Simulation summary

Y2Ge3N4O3, film with its surfaces parallel to the (100) planes, film thickness ~8 Å, plane indexed on the ordered lattice, As replacing the outermost N atoms by PBEsol -> electron affinity 5.01 eV
La2OSe2 in Cmc21, (100) surface, 4.2 Å film by HISS+SOC -> electron affinity 2.77 eV
FrCuO2 in Cmcm, #63, (100) facet, slab thickness = 5.5 Å by r2SCAN+D4 -> electron affinity 1.71 eV
BeGeN2 in Pna2_1, #33, (010) facet, slab thickness = 5.9 Å by vdW-DF2 -> electron affinity 3.99 eV
MgCdO2 in Pmmn, #59, (001) facet, slab thickness = 12.8 Å by r2SCAN+rVV10 -> electron affinity 4.20 eV
LaZrSbO6 in P312, #149, (11-20) facet, slab thickness = 10.8 Å by HSE06 -> electron affinity 3.23 eV
ReTe2, V_Te× (site 2 of 4) in a sheet, supercell size: 36 atoms by HSE06 (remark: doubtful) -> electron affinity 3.93 eV
KBiTe2 in R-3m, #166, (11-20) facet, slab thickness = 9.0 Å by r2SCAN+D4 -> electron affinity 3.08 eV